Simulation summary

ZrSrTeO6 (P312), Ta incorporated on the Zr sublattice (TaZr), 1/6 substitution
functional: r2SCAN+D3(BJ)
remark: doubtful: the moment doesn't fit the electron count, so bands are partly filled on this k-mesh
total magnetic moment per cell: 0.556 Bohr magnetons
maximum spin magnetic moment on a single atom: 0.081 Bohr magnetons

GaInAsSb (P3m1), Zn incorporated on the Ga sublattice (ZnGa), 1/9 substitution
functional: r2SCANh
total magnetic moment per cell: 1.008 Bohr magnetons
maximum spin magnetic moment on a single atom: 0.056 Bohr magnetons

Ba2Ag2SeTeF2 (P4mm)
functional: DFT-HSE06
calculated electronic band gap: 2.23 eV

Mg2Pd6B (Fm-3m)
functional: DFT-PBEsol
volume per atom: 14.3 Å³ per atom

Mo3NbSe6Te2 (P3m1), neutral interstitial Se (Se_i), 36-atom simulation cell, with respect to the elemental phases
functional: rev-vdW-DF2
remark: doubtful: it includes the strain energy of another functional's geometry
formation energy: 1.35 eV

Sb2TeSe4 (C2/m)
functional: rev-vdW-DF2
E_f: -0.10 eV per atom

Ga2MnMo3C2 (P3m1)
functional: DFT-HSE06
mean density of states in a window of roughly ±0.2 eV centred on EF: 0.369 states/eV per atom
spin polarisation in the vicinity of the Fermi level: 4.71 %
maximum spin magnetic moment on a single atom: 3.237 Bohr magnetons

Ga4Al6P5Sb5 (P1), neutral Sb vacancy (site 3 of 5), 40-atom cell, from the pure elements
functional: DFT-r2SCAN
formation energy: 3.43 eV

CdI2 (P-3m1), Te incorporated on the I sublattice (TeI) (site 2 of 5), 1/30 substitution
functional: HSE06+D3(BJ)
remark: doubtful: it includes the strain energy of another functional's geometry
substitution energy: 2.31 eV

cubic MgO2, Pd incorporated on the Mg sublattice (PdMg), 1/16 substitution
functional: DFT-HSE06
remark: doubtful: it includes the strain energy of another functional's geometry
substitution energy: 5.57 eV

Li2CsSb (Pmmn), (100)-oriented surface, 4.8 Å slab
functional: HISS+SOC
calculated electronic band gap: 1.48 eV

Al2InAsSb2 (Imm2), (100)-oriented surface, 10.8 Å slab
functional: DFT-PBEsol
ionization potential (IP): 5.01 eV

SnZrS4 (Pmn21), nanosheet, 2 ML
functional: r2SCAN+rVV10
average nearest-neighbor distance: 2.557 Å
height difference Δz between the highest and lowest atoms: 8.899 Å
mean interlayer distance: 5.980 Å

Mn5Nb4Zr (P4/mmm), (110)-oriented surface, 8.6 Å slab
functional: DFT-r2SCAN
net spin moment: 0.53 μB per atom

Sn2Cu (Pnma)
functional: r2SCAN+SOC
volume per atom: 21.4 Å³ per atom

NiErC2 (Amm2), Lu incorporated on the Er sublattice (LuEr), doped with 25% lutetium
functional: DFT-PBEsol
a-axis lattice constant: 3.485 Å
b: 4.481 Å
lattice constant c: 5.914 Å
average distance from the dopant site to its 14 nearest neighbors: 2.714 Å
relative change in volume per atom: -1.138 %